Simulation summary

monoclinic HfO2 [P2_1/c], Cr_Hf, net spin 1 μB at charge +1 and 2 μB at charge 0 by HISS (remark: the carrier changes its orbital on the way; the host also self-traps holes; such barriers missed their lab check, and real ones can be far lower) => Marcus activation energy for hole capture by the defect in charge state 0 0.05 eV
alpha-quartz SiO2 [P3221], Cu on Si's site, net spin 4 μB at charge +1 and 3 μB at charge 0 by DFT-HSE06 (remark: the same atoms are lower as another defect; the carrier changes its orbital on the way; a real capture probably passes through an excited state; such barriers missed their lab check, and real ones can be far lower) => Marcus activation energy for hole capture by the defect in charge state 0 0.05 eV
β-Si3N4, Bi_Si, net spin 1 μB at charge 0 and 0 μB at charge -1, in a metastable form at charge 0 by DD-r2SCAN (remark: it has rearranged away from the named sites; one charge is never the lowest (negative U); such barriers missed their lab check, and real ones can be far lower) => Marcus activation energy for hole capture by the defect in charge state -1 0.49 eV
α-GaN, Ge_N, net spin 2 μB at charge +1 and 1 μB at charge 0 by HISS (remark: the carrier changes its orbital on the way; such barriers missed their lab check, and real ones can be far lower) => Marcus barrier for electron capture in charge state +1 1.37 eV, Marcus activation energy for hole capture by the defect in charge state 0 0.44 eV
4H-SiC [P63mc], interstitial B, net spin 0 μB at charge +3 and 1 μB at charge +2, in a metastable form at charge +3 by DD-r2SCAN (remark: such barriers missed their lab check, and real ones can be far lower) => Marcus barrier for electron capture in charge state +3 2.07 eV, height of the crossing point above the initial-state minimum in the configuration coordinate diagram, hole capture at q = +2 0.04 eV, Marcus activation energy for hole capture by the defect in charge state +2 0.04 eV
monoclinic Ga2O3, Mg_Ga, on the Ga site with 6 O neighbours at a mean 2.00 Å, net spin 1 μB at charge 0 and 0 μB at charge -1 by DFT-HSE06 (remark: the carrier changes its orbital on the way; this level is far from its measurements; from an extrapolated curve; such barriers missed their lab check, and real ones can be far lower) => Marcus barrier for electron capture in charge state 0 1.00 eV
diamond cubic Si [Fd-3m], Au on Si's site next to C on Si's site, net spin 0 μB at charge +1 and 1 μB at charge 0 by DFT-r2SCAN (remark: such barriers missed their lab check, and real ones can be far lower) => Marcus barrier for electron capture in charge state +1 1.56 eV, height of the crossing point above the initial-state minimum in the configuration coordinate diagram, hole capture at q = 0 0.01 eV, Marcus activation energy for hole capture by the defect in charge state 0 0.01 eV
hexagonal La2O3, V_La, net spin 1 μB at charge 0 and 0 μB at charge -1, in a metastable form at charge -1 by DFT-HSE06 (remark: the same atoms are lower as another defect; from an extrapolated curve; such barriers missed their lab check, and real ones can be far lower) => Marcus barrier for electron capture in charge state 0 1.24 eV
diamond-cubic Ge [Fd-3m], H_i-V_Ge pair, net spin 1 μB at charge 0 and 0 μB at charge -1 by HISS (remark: the spin is unsure; a lower electronic state was found; other motions may carry the capture; such barriers missed their lab check, and real ones can be far lower) => Marcus barrier for electron capture in charge state 0 0.23 eV
bixbyite In2O3 [Ia-3], vacancy of O next to a vacancy of O, net spin 1 μB at charge +3 and 0 μB at charge +2, in a metastable form at charge +3 by DFT-HSE06 (remark: one charge is never the lowest (negative U); the pair isn't bound at some charges; such barriers missed their lab check, and real ones can be far lower) => Marcus barrier for electron capture in charge state +3 0.18 eV
zincblende GaAs [F-43m], P_Ga, net spin 1 μB at charge +1 and 0 μB at charge 0, in a metastable form at charge 0 by HISS (remark: the same atoms are lower as another defect; such barriers missed their lab check, and real ones can be far lower) => Marcus barrier for electron capture in charge state +1 0.20 eV, Marcus activation energy for hole capture by the defect in charge state 0 1.95 eV
zincblende Si0.5Ge0.5 [F-43m], Pd_Si, an ordered alloy, net spin 1 μB at charge +1 and 0 μB at charge 0 by DFT-r2SCAN (remark: the same atoms are lower as another defect; the spin is unsure; other motions may carry the capture; such barriers missed their lab check, and real ones can be far lower) => Marcus barrier for electron capture in charge state +1 0.69 eV